We ran DFT-HSE06 on substitutional Cl on the F site in F2O4Pb2S (C2/c) (1 in 8) and found that its lattice parameter a is 14.72 Å, its b lattice parameter is 4.593 Å, its length of lattice vector c is 8.790 Å, its average distance from the impurity site to the 4 nearest atoms is 2.881 Å and its relative change in volume per atom is 6.827 %. When substitutional Ga on the Pt site in Cl4Cs2Pt (P4/mmm) (1 in 4) is calculated with DFT-HSE06, the lattice parameter a is 7.648 Å, the length of lattice vector c is 4.683 Å, the average distance from the impurity site to the 4 nearest atoms is 2.484 Å and the relative change in volume per atom is 1.493 %. We ran DFT-r2SCAN on Ge substituting for As in Ga3AlP2As2 (Amm2) (1 in 8) and found that its lattice parameter a is 3.908 Å, its b lattice parameter is 7.883 Å, its length of lattice vector c is 11.20 Å, its average distance from the impurity site to the 4 nearest atoms is 2.433 Å and its relative change in volume per atom is 0.204 %. When CuMg2Y2 (Ibam) is calculated with DFT-r2SCAN, the lattice parameter a is 6.428 Å, the b lattice parameter is 13.64 Å, the length of lattice vector c is 5.515 Å, the ρ_calc is 3.984 g cm⁻³, the ⟨dNN⟩ is 2.841 Å and the shortest interatomic distance d_min is 2.757 Å. We ran r2SCAN+D3(BJ) on substitutional Hg on the Ga site (site 1 of 3) in Ga3InSeTe3 (P3m1) (1 in 12) and found that its lattice parameter a is 4.088 Å, its length of lattice vector c is 16.79 Å, its average distance from the impurity site to the 4 nearest atoms is 2.734 Å and its relative change in volume per atom is -0.241 %. When substitutional Cd on the In site (site 2 of 4) in In4N3P (P3m1) (1 in 16) is calculated with DFT-r2SCAN, the lattice parameter a is 3.661 Å, the length of lattice vector c is 12.27 Å, the average distance from the impurity site to the 3 nearest atoms is 2.268 Å and the relative change in volume per atom is 0.061 %. We ran DFT-r2SCAN on BiCa2HfO6 (C2/m) and found that its lattice parameter a is 9.949 Å, its b lattice parameter is 5.853 Å, its length of lattice vector c is 5.762 Å, its ρ_calc is 6.772 g cm⁻³, its ⟨dNN⟩ is 2.136 Å and its conventional unit-cell parameter β is 124.5 deg. We ran DFT-r2SCAN on ScPdCuSn (F-43m) and found that its lattice parameter a is 6.465 Å, its ρ_calc is 8.203 g cm⁻³, its ⟨dNN⟩ is 2.799 Å and its shortest interatomic distance d_min is 2.799 Å. When substitutional Mo on the Bi site in Bi3La8SeTe4 (R-3m) (1 in 6) is calculated with DFT-r2SCAN, the lattice parameter a is 9.173 Å, the length of lattice vector c is 22.56 Å, the average distance from the impurity site to the 6 nearest atoms is 2.930 Å and the relative change in volume per atom is -0.868 %. When SrNiIn4 (Cmcm) is calculated with DFT-r2SCAN, the lattice parameter a is 4.496 Å, the b lattice parameter is 17.13 Å, the length of lattice vector c is 7.323 Å, the ρ_calc is 7.132 g cm⁻³, the ⟨dNN⟩ is 2.817 Å and the shortest interatomic distance d_min is 2.550 Å. When substitutional Tl on the Pb site in BrCl2CsPb (Cmmm) (1 in 6) is calculated with DFT-r2SCAN, the lattice parameter a is 11.02 Å, the b lattice parameter is 11.07 Å, the length of lattice vector c is 5.998 Å, the average distance from the impurity site to the 6 nearest atoms is 2.897 Å and the relative change in volume per atom is -0.773 %. We ran DFT-r2SCAN on Al substituting for Sn in ZrIrSn (P-62c) (1 in 12) and found that its lattice parameter a is 7.332 Å, its length of lattice vector c is 7.357 Å, its average distance from the impurity site to the 4 nearest atoms is 2.611 Å and its relative change in volume per atom is -0.766 %. We ran DFT-r2SCAN on AlMg5Pt6 (Immm) and found that its lattice parameter a is 4.181 Å, its b lattice parameter is 7.000 Å and its length of lattice vector c is 12.48 Å. We ran DFT-r2SCAN on substitutional Ga on the Cd site in stannite CdCu2SiTe4 (I-42m) (1 in 4) and found that its lattice parameter a is 6.184 Å, its length of lattice vector c is 11.69 Å, its average distance from the impurity site to the 4 nearest atoms is 2.745 Å and its relative change in volume per atom is -0.524 %. We ran DFT-r2SCAN on substitutional Ge on the N site (site 2 of 2) in Mg3N2 (Ia-3) (1 in 16) and found that its lattice parameter a is 10.11 Å, its average distance from the impurity site to the 6 nearest atoms is 2.476 Å and its relative change in volume per atom is 5.314 %. When HfP6Zr5 (C2/m) is calculated with DFT-r2SCAN, the lattice parameter a is 6.461 Å, the b lattice parameter is 11.20 Å and the length of lattice vector c is 6.484 Å. When KLiCd3O4 (Cm) is calculated with DFT-HSE06, the lattice parameter a is 11.85 Å, the b lattice parameter is 3.615 Å, the length of lattice vector c is 8.636 Å and the conventional unit-cell parameter β is 132.5 deg. When substitutional I on the Te site (site 1 of 3) in Hf2Te6Ti (P-3m1) (1 in 24) is calculated with r2SCAN+D3(BJ), the lattice parameter a is 3.908 Å, the average distance from the impurity site to the 3 nearest atoms is 2.959 Å and the relative change in volume per atom is 0.497 %. When Si substituting for Sn in Fe3Sn (P63/mmc) (1 in 6) is calculated with DFT-PBEsol, the lattice parameter a is 5.274 Å, the length of lattice vector c is 4.243 Å, the average distance from the impurity site to the 12 nearest atoms is 2.577 Å and the relative change in volume per atom is -3.080 %. When CsH (P6_3/mmc) is calculated with DFT-HSE06, the lattice parameter a is 4.407 Å, the length of lattice vector c is 7.617 Å, the ρ_calc is 3.471 g cm⁻³, the ⟨dNN⟩ is 3.178 Å and the shortest interatomic distance d_min is 3.178 Å. Experimentally, CsH (cubic, Fm-3m) has a density of 3.42 g/cm³ (298 K). We ran DFT-r2SCAN on Hf2Ru (I4/mmm) and found that its lattice parameter a is 3.244 Å, its length of lattice vector c is 10.47 Å, its ρ_calc is 13.80 g cm⁻³, its ⟨dNN⟩ is 2.793 Å and its average nearest-neighbor distance around Hf (CN = 14) is 3.091 Å. When V2Pd8As (P-1) is calculated with DFT-r2SCAN, the lattice parameter a is 4.130 Å, the b lattice parameter is 5.403 Å and the length of lattice vector c is 8.167 Å. When AsC2SiTi4 (P-6m2) is calculated with DFT-r2SCAN, the lattice parameter a is 3.134 Å and the length of lattice vector c is 12.34 Å. When o-HfO2 (Pca2_1) is calculated with DFT-r2SCAN, the lattice parameter a is 5.223 Å, the b lattice parameter is 5.009 Å and the length of lattice vector c is 5.037 Å.